Mg2Zr5O12 (space group P-1, no. 2) by r²SCAN+rVV10 -> calculated density 5.24 g/cc, energy above the convex hull of competing phases 50 meV atom⁻¹, atomization energy per atom 7.15 eV per atom
NbSn2 (space group P6_222, no. 180) by r²SCAN -> calculated density 8.81 g/cc, energy above the convex hull of competing phases 35 meV atom⁻¹, atomization energy per atom 4.36 eV per atom, Fermi-level density of states 0.67 per eV per atom; vs experimental value: NbSn2 (Fddd): density 8.08 g/cm³
Ba2Cd17 (space group R-3m) by r²SCAN -> calculated density 7.91 g/cc, energy above the convex hull of competing phases 13 meV atom⁻¹, atomization energy per atom 1.39 eV per atom, Fermi-level density of states 0.38 per eV per atom
Sb4SiSe4 (space group P-3m1, no. 164) by r²SCAN+D4 -> calculated density 5.64 g/cc, energy above the convex hull of competing phases 174 meV atom⁻¹, Fermi-level density of states 0.01 per eV per atom
InGa3O6 (space group Cm, no. 8) by r²SCAN -> calculated density 6.12 g/cc, energy above the convex hull of competing phases 23 meV atom⁻¹, atomization energy per atom 4.80 eV per atom
La2ZnSb4 (space group P-4m2, no. 115) by r²SCAN -> calculated density 6.82 g/cc, energy above the convex hull of competing phases -24 meV atom⁻¹, atomization energy per atom 3.73 eV per atom, Fermi-level density of states 0.39 per eV per atom
BaSrZnWO6 (space group F-43m, no. 216) by r²SCAN -> calculated density 7.29 g/cc, energy above the convex hull of competing phases 13 meV atom⁻¹, atomization energy per atom 5.73 eV per atom
CaCd2Te3 (space group Cc, no. 9) by r²SCAN+rVV10 -> calculated density 4.78 g/cc, energy above the convex hull of competing phases 135 meV atom⁻¹, atomization energy per atom 2.92 eV per atom
Ca5Sb2Te2 (space group C2/m) by r²SCAN -> calculated density 3.50 g/cc, energy above the convex hull of competing phases 154 meV atom⁻¹, atomization energy per atom 3.62 eV per atom
ZnAlAsS (space group R3m, no. 160) by r²SCAN+rVV10 -> calculated density 3.93 g/cc, energy above the convex hull of competing phases 4 meV atom⁻¹, atomization energy per atom 3.68 eV per atom
Pr2Ni3Ge5 (space group Ibam, no. 72) by r²SCAN -> calculated density 7.89 g/cc, energy above the convex hull of competing phases 12 meV atom⁻¹, Fermi-level density of states 0.30 per eV per atom
Re2N (space group P6_3/mmc, no. 194) by GGA-PBEsol -> calculated density 18.95 g/cc, energy above the convex hull of competing phases 29 meV atom⁻¹, Fermi-level density of states 0.37 per eV per atom
Si5Se6 (space group R-3m, no. 166) by r²SCAN+D4 -> calculated density 4.48 g/cc, energy above the convex hull of competing phases 373 meV atom⁻¹, Fermi-level density of states 0.25 per eV per atom
TlWSbO6 (space group Ima2, no. 46) by r²SCAN+rVV10 -> calculated density 7.43 g/cc, energy above the convex hull of competing phases -33 meV atom⁻¹, atomization energy per atom 5.27 eV per atom
HoCrTeO6 (space group P-31c) by r²SCAN+U -> calculated density 6.69 g/cc, energy above the convex hull of competing phases -10 meV atom⁻¹
Ca3MgFe2(CO3)6 (space group P-1, no. 2) by r²SCAN+U -> calculated density 3.14 g/cc, energy above the convex hull of competing phases 1 meV atom⁻¹
Sc8N5 (space group R-3m, no. 166) by r²SCAN -> calculated density 3.77 g/cc, energy above the convex hull of competing phases 28 meV atom⁻¹, atomization energy per atom 5.99 eV per atom, Fermi-level density of states 0.48 per eV per atom
Ca2Zr7O16 (space group R-3, no. 148) by r²SCAN -> calculated density 5.22 g/cc, energy above the convex hull of competing phases -4 meV atom⁻¹, atomization energy per atom 7.26 eV per atom
L10 NiCu (space group P4/mmm) by r²SCAN -> calculated density 9.32 g/cc, energy above the convex hull of competing phases 80 meV atom⁻¹, atomization energy per atom 4.19 eV per atom, Fermi-level density of states 0.92 per eV per atom
AgSbSe (space group Pnma) by r²SCAN+rVV10 -> calculated density 5.91 g/cc, energy above the convex hull of competing phases 70 meV atom⁻¹, atomization energy per atom 2.98 eV per atom
RbCd4As3 (space group R-3m) by r²SCAN+rVV10 -> calculated density 5.90 g/cc, energy above the convex hull of competing phases -9 meV atom⁻¹, atomization energy per atom 2.25 eV per atom, Fermi-level density of states 0.01 per eV per atom
TiPt8 (space group I4/mmm, no. 139) by r²SCAN -> calculated density 19.59 g/cc, energy above the convex hull of competing phases -38 meV atom⁻¹, atomization energy per atom 6.06 eV per atom, Fermi-level density of states 0.97 per eV per atom
iron orthotantalate (FeTaO4) (space group P2/c, no. 13) by r²SCAN -> calculated density 7.63 g/cc, energy above the convex hull of competing phases 1 meV atom⁻¹, atomization energy per atom 6.50 eV per atom
NdRe2Ge2 (space group Imma) by r²SCAN -> calculated density 11.57 g/cc, energy above the convex hull of competing phases -2 meV atom⁻¹, Fermi-level density of states 0.30 per eV per atom
Zr2CO (space group R-3m) by r²SCAN -> calculated density 6.90 g/cc, energy above the convex hull of competing phases 27 meV atom⁻¹, atomization energy per atom 7.43 eV per atom, Fermi-level density of states 0.26 per eV per atom
orthorhombic ε-gallium sesquioxide by r²SCAN -> calculated density 6.13 g/cc, atomization energy per atom 4.91 eV per atom; vs experimental value: Ga2O3 (C2/m): cohesive energy 4.94 eV per atom (heats of formation); Ga2O3 (α (corundum type), R-3c): density 6.4762 g/cm³ (297 K, X-ray density)
MgMo2O4 (space group Fd-3m, no. 227) by r²SCAN+U -> calculated density 5.49 g/cc, energy above the convex hull of competing phases -4 meV atom⁻¹
Sr2Au3Zn2 (space group Cmcm) by r²SCAN -> calculated density 9.19 g/cc, energy above the convex hull of competing phases 2 meV atom⁻¹, atomization energy per atom 3.04 eV per atom, Fermi-level density of states 0.39 per eV per atom
In3Te2 (space group R-3m, no. 166) by r²SCAN+rVV10 -> calculated density 5.83 g/cc, energy above the convex hull of competing phases 123 meV atom⁻¹, atomization energy per atom 2.82 eV per atom, Fermi-level density of states 0.39 per eV per atom
ErNi4As2 (space group P42/mnm) by r²SCAN -> calculated density 9.57 g/cc, energy above the convex hull of competing phases -1 meV atom⁻¹, Fermi-level density of states 0.68 per eV per atom
Y2InSn3 (space group Amm2, no. 38) by optB86b-vdW -> calculated density 6.99 g/cc, energy above the convex hull of competing phases 19 meV atom⁻¹, Fermi-level density of states 0.50 per eV per atom
HgGa4P4Se (space group R3m) by r²SCAN+rVV10 -> calculated density 5.28 g/cc, energy above the convex hull of competing phases 29 meV atom⁻¹, atomization energy per atom 3.41 eV per atom